First-principles data

NbOIBrCl [C2, monoclinic] / r²SCAN+rVV10 / formation energy -1.58 eV/atom
Pd4CuSb [Cmmm, orthorhombic] / r2SCAN meta-GGA / formation energy -0.29 eV/atom
NbS2 [R-3m, rhombohedral] / r²SCAN+rVV10 / formation energy -1.18 eV/atom [experiment: NbS2 (phase not stated): formation enthalpy -356 kJ/mol (298.15 K)]
YInSnBr6 [P312, trigonal] / r²SCAN+rVV10 / formation energy -1.36 eV/atom
Ti2CrIr [Fm-3m] / r2SCAN meta-GGA / formation energy -0.58 eV/atom
CuPuH2Cl8 [P-1, triclinic] / r²SCAN+U+rVV10 / formation energy -1.21 eV/atom
Mg5Au4Zn2 [C2/m, monoclinic] / r2SCAN meta-GGA / formation energy -0.40 eV/atom
Ti3RhC [Cmcm, orthorhombic] / r2SCAN meta-GGA / formation energy -0.76 eV/atom
Sr2Rh3Ga5 [Ibam, orthorhombic] / r2SCAN meta-GGA / formation energy -0.67 eV/atom
Ca4Zn3F14 [P-62m, hexagonal] / r2SCAN meta-GGA / formation energy -3.49 eV/atom
Cs2Pm2HfTe6 [C2/m] / r²SCAN+rVV10 / formation energy -1.46 eV/atom
CeFe3(BO3)4 [R32] / r²SCAN+U / formation energy -2.50 eV/atom
Pr2Ru3Ge5 [Ibam] / r2SCAN meta-GGA / formation energy -0.67 eV/atom
Ag2Ga4Al [R-3m] / r2SCAN meta-GGA / formation energy 0.07 eV/atom
RuAuSb6 [C2/m, monoclinic] / r²SCAN+rVV10 / formation energy -0.11 eV/atom
La2ScS3 [P-3m1, trigonal] / r2SCAN meta-GGA / formation energy -2.29 eV/atom
C8H9NO3 [P-1, triclinic] / r²SCAN+rVV10 / formation energy -0.34 eV/atom
K4Na2BiSb [P-6m2, hexagonal] / r²SCAN+rVV10 / formation energy -0.55 eV/atom
Ta2Ni3Ge [P63/mmc, hexagonal] / r2SCAN meta-GGA / formation energy -0.36 eV/atom
CaNiPdO4 [Imma, orthorhombic] / r²SCAN+U / formation energy -1.56 eV/atom
K3Ce3PuSe8 [R-3m, rhombohedral] / r²SCAN+rVV10 / formation energy -1.93 eV/atom
MnSeS [C2/m] / r²SCAN+rVV10 / formation energy -0.73 eV/atom
SrCaAg2 [Pmma, orthorhombic] / r2SCAN meta-GGA / formation energy -0.29 eV/atom
RbCaMn2Br8 [P-3, trigonal] / r²SCAN+U+rVV10 / formation energy -1.44 eV/atom
Rb2KNpF6 [P21/c] / r²SCAN+U / formation energy -3.40 eV/atom
Sc2RuGe2 [Immm] / r2SCAN meta-GGA / formation energy -0.78 eV/atom
Rb6U2Mo4O21 [P-1, triclinic] / r2SCAN meta-GGA / formation energy -2.53 eV/atom
Mg2RuGa3 [Cmcm, orthorhombic] / r2SCAN meta-GGA / formation energy -0.34 eV/atom
RbK(OH)Br [P21/m, monoclinic] / r²SCAN+rVV10 / formation energy -1.67 eV/atom
Sr8NiIn2 [C2/m, monoclinic] / r2SCAN meta-GGA / formation energy -0.16 eV/atom
Y2W2O7 [C2/m, monoclinic] / r²SCAN+U / formation energy -2.94 eV/atom
CaMgAu6 [Pmm2, orthorhombic] / r2SCAN meta-GGA / formation energy -0.48 eV/atom